{"formula": "MgSc3N4", "sg": "Pm-3m, cubic", "xc": "DFT (PBEsol)", "D_calc [g/cm^3]": 4.06, "energy relative to competing phases [meV per atom]": 139, "DOS(EF) [per eV per atom]": 0.53}
{"formula": "CaYIr3Ga", "sg": "R3m", "xc": "DFT (r2SCAN)", "D_calc [g/cm^3]": 12.07, "energy relative to competing phases [meV per atom]": 23, "cohesion energy [eV atom⁻¹]": 5.81, "DOS(EF) [per eV per atom]": 0.68}
{"formula": "CuNb3O8", "sg": "P-1, triclinic", "xc": "DFT (PBEsol)", "D_calc [g/cm^3]": 4.77, "energy relative to competing phases [meV per atom]": 17}
{"formula": "Cu3Be2B6O14", "sg": "P-43m, cubic", "xc": "HSE06, on the structure from r2SCAN+U", "ε_inf": 3.54}
{"formula": "Li2Y4Sc2N7", "sg": "R-3m", "xc": "DFT (r2SCAN)", "theoretical band-gap energy [eV]": 0.00}
{"formula": "ZrSi", "sg": "Fm-3m, cubic", "xc": "DFT (r2SCAN)", "heat of formation [eV atom⁻¹]": -0.75, "observed": "ZrSi (phase not stated): formation enthalpy -35.3 kcal/mol (298 K)"}
{"formula": "Zr3GaO", "sg": "Cmcm, orthorhombic", "xc": "DFT (r2SCAN)", "D_calc [g/cm^3]": 7.04, "energy relative to competing phases [meV per atom]": -2, "cohesion energy [eV atom⁻¹]": 6.05, "DOS(EF) [per eV per atom]": 0.47}
{"formula": "KAl2GeAs", "sg": "P3m1, trigonal", "case": "temperature: 300", "xc": "Boltzmann equation in PET-MAD, on a structure that the potential relaxed and DFT didn't", "average lattice thermal conductivity at 300 K from the Boltzmann transport equation with a machine-learned potential [W/mK]": 5.66, "phonon thermal conductivity in the direction of highest conductivity at 300 K from Boltzmann transport calculations with an ML potential [W/mK]": 7.29, "LTC in the most thermally resistive direction at 300 K from the phonon Boltzmann equation with MLIP force constants [W/mK]": 2.39, "highest-to-lowest directional ratio of lattice thermal conductivity κl at 300 K obtained by solving the BTE with a machine learning potential (MLP)": 3.05, "isotopically pure mean κL at 300 K (MLIP, BTE) [W/mK]": 5.76, "average phonon linewidth-to-frequency ratio at 300 K from the Boltzmann transport equation with a machine-learned interatomic potential [%]": 1.39}
{"formula": "AlSiP3", "sg": "Pnma, orthorhombic", "xc": "hybrid DFT (HSE06)", "theoretical band-gap energy [eV]": 0.62}
{"formula": "Hf3TlN", "sg": "Cmcm, orthorhombic", "xc": "DFT (r2SCAN)", "heat of formation [eV atom⁻¹]": -0.85}
{"formula": "Zn2GaAl3", "sg": "P63/mmc", "xc": "r2SCAN, for the best-conducting or the mean polarisation", "energy of the first plasmon for the polarisation of highest conductivity or averaged over polarisations [eV]": 14.73}
{"formula": "Lu5In5Te8Se2", "sg": "R-3m, rhombohedral", "case": "gap: HSE06, wavelength: 365, period: 100, width: 30, height: 180", "xc": "r2SCAN with the gap of HSE06, with independent particles", "real part of the film's complex refractive index at 365 nm": 4.06, "k_film(365 nm)": 2.49}
{"formula": "Sr2LaAlGe2O9", "sg": "P3m1", "case": "wavelength: 248, thickness: 2000, diameter: 50, bias: 3, gap: G0W0, bands: semilocal", "xc": "G0W0@r2SCAN, with r2SCAN's spin-orbit correction", "theoretical photodiode Eg [eV]": 4.46}
{"formula": "La2Sn2O7", "sg": "Fd-3m, cubic", "case": "temperature: 300", "xc": "Boltzmann equation in PET-MAD, on a structure that the potential relaxed and DFT didn't", "wave-like tunneling fraction of κL at 300 K from the Boltzmann transport equation with a machine learning potential [%]": 7.72, "fractional four-phonon scattering rate Γ4/Γ_tot of heat-carrying phonons at 300 K from the Boltzmann transport equation (BTE) using an ML interatomic potential [%]": 8.8, "phonon mean free path at which the normalized cumulative κL reaches 0.5 (BTE with an MLFF, T = 300 K) [nm]": 62.7, "phonon thermal conductivity along a at 300 K from the BTE with MLIP force constants [W/mK]": 5.97, "κph,b (300 K, MLIP + BTE) [W/mK]": 5.97, "κL along c at 300 K (MLIP-BTE) [W/mK]": 5.97}
{"formula": "Ti7Al", "sg": "P-6m2, hexagonal", "case": "spin-orbit: if heavy", "xc": "anisotropic Eliashberg theory in r2SCAN", "anisotropic Eliashberg Tc with the r2SCAN functional (incl. SOC correction, if any) [K]": 2.7}
{"formula": "Be2SeS", "sg": "P-4m2, tetragonal", "xc": "r2SCAN+rVV10", "bulk modulus B0 [GPa]": 90}
{"formula": "NaMgCdAlTe4", "sg": "I-4, tetragonal", "xc": "hybrid DFT (HSE06)", "mean atomic volume [Å³/atom]": 34.5}
{"formula": "(10-11) Mn2Co4AlSn surface", "sg": "R-3m, rhombohedral", "xc": "DFT (r2SCAN)", "work function φ [eV]": 4.07}
{"formula": "MgAl2Se4", "sg": "Fd-3m, cubic", "xc": "r2SCAN+rVV10", "D_calc [g/cm^3]": 4.24, "cohesion energy [eV atom⁻¹]": 3.99}
{"formula": "GeSi7", "sg": "P-43m, cubic", "xc": "hybrid DFT (HSE06)", "phonon thermal conductivity along a at 300 K from the BTE with HSE06 force constants [W/mK]": 70.88, "lattice thermal conductivity along the b axis at 300 K from the Boltzmann transport equation with HSE06 [W/mK]": 70.88, "HSE06 lattice thermal conductivity κ_lat in the c direction at 300 K from the phonon Boltzmann equation [W/mK]": 70.88, "mean free path above which phonons carry half of the heat at 300 K (Boltzmann transport, HSE06) [nm]": 362.6, "average isotopically pure lattice thermal conductivity at 300 K (BTE, HSE06) [W/mK]": 78.97, "fraction of the scattering of heat-carrying phonons arising from four-phonon (4ph) processes in an HSE06 Boltzmann transport calculation at 300 K [%]": 5.0}
{"formula": "CeMo2O8", "sg": "P-3m1, trigonal", "xc": "hybrid DFT (HSE06)", "theoretical band-gap energy [eV]": 3.66}
{"formula": "Y2Sc3Se5", "sg": "R-3m, rhombohedral", "xc": "DFT (r2SCAN)", "heat of formation [eV atom⁻¹]": -1.88}
{"formula": "Ag2HgSiTe4", "sg": "Pmn21", "xc": "DFT (r2SCAN)", "max. principal κL (300 K, BTE, r2SCAN) [W/mK]": 0.55}
{"formula": "TiTaO3N", "sg": "P212121", "xc": "r2SCANh", "mean atomic volume [Å³/atom]": 10.1}
{"formula": "HgCd2SeS2", "sg": "P3m1, trigonal", "case": "bands: hse06, direction: fastest, kelvin: 300, field: 100, length: 50", "xc": "ensemble Monte Carlo (on r2SCAN's valleys corrected by HSE06)", "electron peak velocity v_peak [10⁷ cm/s]": 2.17, "field required for 90% of maximum electron velocity [kV/cm]": 19, "mean electron velocity over the first 50 nm of travel (E = 100 kV/cm) [10⁷ cm/s]": 4.11, "longitudinal electron mobility (∥ E, Monte Carlo) [cm2/V·s]": 1300}
{"formula": "Ti4Pt3", "sg": "I4/mmm, tetragonal", "xc": "DFT (PBEsol)", "D_calc [g/cm^3]": 11.91, "energy relative to competing phases [meV per atom]": 124, "DOS(EF) [per eV per atom]": 1.38}
{"formula": "YPt", "sg": "Cmcm, orthorhombic", "xc": "DFT (r2SCAN)", "rms Fermi velocity [10⁵ m/s]": 5.60, "unscreened plasma frequency along a [eV]": 5.00, "plasma frequency along the b axis [eV]": 3.84, "c-axis plasma frequency [eV]": 5.95}
{"formula": "CuPdSe2Cl", "sg": "Pnma, orthorhombic", "case": "temperature: 600, bands: hse06, carriers: electrons, doping: 19", "xc": "strained cells' stresses (r2SCAN+rVV10)", "longitudinal elastic constant cl (input to AMSET) [GPa]": 115}
{"formula": "Na12Li4Al4GeTe12", "sg": "I23, cubic", "xc": "hybrid DFT (HSE06)", "mean atomic volume [Å³/atom]": 29.1}
{"formula": "Sr6YGa(BO3)6", "sg": "R-3, rhombohedral", "xc": "hybrid DFT (HSE06)", "theoretical direct band gap [eV]": 6.60}
{"formula": "Ti2V4C5", "sg": "R-3m", "xc": "DFT (r2SCAN)", "heat of formation [eV atom⁻¹]": -0.70}
{"formula": "NaCu3Re6Te3S8", "sg": "R-3c", "xc": "DFT (r2SCAN)", "energy relative to competing phases [meV per atom]": 71}